DFT results

compound & symmetry & system & method & result \\
\hline
NaRhS2 & P-3m1 & - & HSE06 hybrid DFT & calculated smallest direct gap 2.316 eV; hole mass (harmonic mean over directions) 1.541 m_e; shear modulus (Hill average) 40.98 GPa; Young's modulus (Hill average) 104.2 GPa; elastic constant C11 165.7 GPa; elastic constant C12 56.25 GPa \\
Al$_2$ScLaO$_6$ & #164 & +1.5% uniaxial strain along [11-20], other dimensions held & r2SCAN meta-GGA & median energy of the optical transitions 9.525 eV; energy relative to the unstrained cell 1.649 meV/atom; uniaxial stress, positive in tension 3.381 GPa \\
TiZrSnSe$_6$ & #8 & - & r²SCAN+rVV10 & formation energy -1.06 eV per atom \\
V$_3$Nb$_2$N$_5$ & #187 & - & DFT (PBEsol) & formation energy -1.32 eV per atom \\